Computed values

* GeSiO4 (Cc): r2SCAN static k value 4